| formula | space group | system | theory | remark | top zone-centre optical mode [cm^-1] |
|---|---|---|---|---|---|
| ZrTi2B6 | R-3m | - | DFT-r2SCAN | without LO-TO splitting | 874 |
| O6SrTa2 | P4/mmm, #123 | - | SOGGA | without LO-TO splitting | 902 |
| Y2NiPtC | P4/mmm | - | DFT-HSE06 | without LO-TO splitting | 806 |
| MoBr6 | P-31m | at 3 GPa | rVV10 | without LO-TO splitting | 232 |
| ordered Zn0.5Cd0.5O | P4/mmm, #123 | uniaxial strain ε = +3.6% along [001] | PBEsol+U | without LO-TO splitting | 465 |
| K2MnI5Br | I4mm | on the lattice of Rb2MnI5Br | PET-OMat-S (machine-learned potential) | without LO-TO splitting | 231 |
| B2Co3Sc | P6/mmm, #191 | uniaxial strain ε = +2% along [11-20] | DFT-r2SCAN | without LO-TO splitting | 670 |
| F6RaRb | Pm-3, #200 | uniaxial strain ε = -2% along [001] | DFT-PBEsol | without LO-TO splitting | 328 |
| HfPt5 | Cmmm, #65 | - | HSE12s | without LO-TO splitting | 178 |
| L12 FePd3 | Pm-3m | at 2.5 GPa | DFT-PBEsol | without LO-TO splitting | 232 |
| CdMgO3Zn | P21/m, #11 | - | DFT-r2SCAN | without LO-TO splitting | 553 |
| AlRbSi | P63/mmc, #194 | - | DFT-r2SCAN | without LO-TO splitting | 441 |